Simulation summary

SevenNet-l3i5 (machine-learned potential) gives a (10-10)-oriented surface of Sc₃NiAl₅ [P-62m] (5.8 Å film) an E_surf of 1.30 J m⁻².
DFT (PBEsol) gives a (100)-oriented surface of SnGe₃ [C2] (10.4 Å film, hydrogen-capped) an ionization energy of 4.37 eV.
HSE06 hybrid DFT gives a (001)-oriented surface of MnSb₂ [Pa-3] (9.7 Å film) (remark: doubtful: it includes the strain energy of another functional's geometry) an E_surf of 0.75 J m⁻².
r2SCAN+rVV10 predicts that a neutral vacant O site in H₄FeO₂Br₂ [C2/m] (36-atom cell) has a total spin magnetic moment of the cell of 16 μB and a max. atomic spin moment ms of 3.515 μB.
r2SCAN+D3(BJ) gives an atomically thin sheet of MgBrAt [C2/m] (1 layer) a formation energy from the elements of -1.49 eV per atom.
DFT (PBEsol) gives a (0001) film of Ta2Nb5 (about 13 Å thick ({111} on the underlying cubic axes), with Mo for the outermost Ta) a density of states within about 0.2 eV of the Fermi energy of 1.168 states/eV per atom.
r2SCAN meta-GGA gives a (101) slab of Ta₄FeRh (about 8 Å thick) a work function φ of 4.36 eV.
MACE-MPA-0 (machine-learned potential) gives ZrPbO₄ [I4₁md] a formation energy from the elements of -2.19 eV per atom.